crystal; symmetry; theory; density of electronic states g(E) within roughly 0.4 eV on either side of the Fermi level [states/eV per atom]
Nb1 O4 Si1; No. 3; BLYP; 0.377